Compound & Space group & System & Method & Remark & Common logarithm of the equilibrium Cl-to-host atom ratio in solid solution at 100 °C & Common logarithm of the equilibrium Cl-to-host atom ratio in solid solution at 400 °C & Common logarithm of the equilibrium Cl-to-host atom ratio in solid solution at 800 °C \\
\hline
TaSi$_2$ (tantalum silicide) & P6$_2$22 & chlorine in an interstitial position, p(Cl$_2$) = 1 bar, compound formation neglected & PBEsol on rescaled r²SCAN geometries & not checked against measurements & -89.7 & -51.7 & -34.0 \\
TiSi$_2$ (titanium silicide) & Cmcm & chlorine in an interstitial position, p(Cl$_2$) = 1 bar, compound formation neglected & DFT (r2SCAN) & not checked against measurements & -86.6 & -50.3 & -33.5 \\
Ni$_2$Si (nickel silicide) & Pnma & chlorine in an interstitial position, in 1 bar HCl + 1 bar H$_2$, provided no compound precipitates & RPBE on rescaled r²SCAN geometries & not checked against measurements; the small cell strains the interstitial, raising its energy & -96.3 & -55.9 & -37.0 \\